Simulation summary

Q: What does rev-vdW-DF2 give for Mg₂SCl₂ (space group R3̄m)?
A: The ΔE_f is -1.88 eV atom⁻¹.